{"formula": "amorphous-phase InGaZnO4", "case": "In atom (with a share of the trapped electrons; neighbours O at 2.16, 2.16, 2.21 and 2.28 Å; nearest metal In at 3.07 Å; 2.03 Å from the defect) at an O vacancy (charge 0; the missing O was bonded to 3 In and 1 Ga; nearest metals In at 1.8 Å, In at 2.0 Å, In at 2.2 Å, Ga at 2.4 Å and Ga at 3.3 Å)", "xc": "HSE06 on r²SCAN geometries", "remark": "such values missed their lab check, which had only other elements; a learned potential made the glass; the sign means little, as η is near 1", "quadrupole coupling C_Q of ¹¹⁵In [MHz]": 226, "field-gradient asymmetry η": 0.89}